DFT results

r2SCAN+rVV10//rev-vdW-DF2 predicts that the reaction Ru(Cp)* + O* → Ru* + cyclo[CH(O)CHCHCHCH]* on Ru(10-11) (remark: this method puts whole depositions too far uphill) has a reaction energy (each species adsorbed separately) of 1.12 eV.
r2SCAN+rVV10//rev-vdW-DF2 gives MoOI2(ads) → MoOI(ads) + I(ads) on Mo(110) at an O precoverage of 10.7 nm⁻² (surface cell area 1.12 nm²) (remark: this method puts whole depositions too far uphill; the layer rearranges into a higher form than its reference, and a lower one may exist; an adsorbed state may be short-lived; the layer has a lower arrangement that the search missed) a reaction energy (each species adsorbed separately) of -0.56 eV.